With PET-MAD-S 1.6 (machine-learned potential), we obtain for hexagonal cesium yttrium thallium telluride CsY2TlTe4 (space group P-6m2) (remark: without LO-TO splitting) a highest zone-center phonon frequency of 193 cm⁻¹.

Calculations on rhombohedral iridium ruthenium germanide IrRu3Ge4 (space group R3) with PET-OMat-S (machine-learned potential) (remark: without LO-TO splitting) yield a highest zone-center phonon frequency of 286 cm⁻¹.

Calculations on monoclinic cobalt niobium silicide CoNb2Si2 (space group C2/m) with PET-OMat-S (machine-learned potential) (remark: without LO-TO splitting) yield a highest zone-center phonon frequency of 472 cm⁻¹.

Calculations on hexagonal iridium nickel silicide IrNi3Si2 (space group P-6m2) with PET-OMat-S (machine-learned potential) (remark: without LO-TO splitting) yield a highest zone-center phonon frequency of 429 cm⁻¹.